reaction Ir(EtCp)(cod)* → Ir(cod)* + (EtCp)* on Ir(111) precovered with 3.7 CO per nm², 1.61 nm² cell, cod: 1,5-cyclooctadiene
functional: harmonic transition-state theory on optB88-vdW//rev-vdW-DF2
remark: the same calculation in rev-vdW-DF2 missed its lab check on clean surfaces' barriers; the barrier may be too high, as the path starts above the reactants' lowest state; any barrier to entering the layer is left out; DFT didn't follow the whole path; may be too fast, as any rise to the separated fragments isn't counted
log10 of the probability of reaction per impinging gas molecule at 300 °C, provided the layer does not block it: -0.7

the reaction HI* → H* + I* on Ru(0001) precovered with 1.9 (Cp) per nm², 1.59 nm² cell
functional: harmonic transition-state theory on RPBE//rev-vdW-DF2
remark: any barrier to entering the layer is left out
log10 of the probability of reaction per impinging gas molecule at 300 °C, provided the layer does not block it: -4.4

splitting of surface-bound CH3CH(CH3)OH into surface-bound CH3CH(CH3)O and H on the molybdenum (110) surface already carrying 2.3 cyclopentadienyl ligands per square nanometer, supercell area of 1.75 nm²
functional: harmonic transition-state theory on RPBE//rev-vdW-DF2
remark: any barrier to entering the layer is left out; may be too fast, as any rise to the separated fragments isn't counted
log10 of the probability of reaction per impinging gas molecule at 300 °C, provided the layer does not block it: -10.5

the reaction CH3OH* → CH2OH* + H* on Rh(111) precovered with 1.9 (MeCp) per nm², 1.57 nm² cell
functional: harmonic transition-state theory on r²SCAN+rVV10//rev-vdW-DF2
remark: the same calculation in rev-vdW-DF2 missed its lab check on clean surfaces' barriers; any barrier to entering the layer is left out; the slab's lower magnetic state isn't used
log10 of the probability of reaction per impinging gas molecule at 300 °C, provided the layer does not block it: -2.3